## ordered TiGe₀.₂₅Si₁.₇₅ (C2), neutral O at an interstitial site, 24-atom supercell
PBEsol results
density of states within about 0.4 eV of the Fermi energy: 0.358 states/eV per atom

## Si₈GeC₅Sn₂ (P3m1)
PBE results
density of states within about 0.4 eV of the Fermi energy: 0.250 states/eV per atom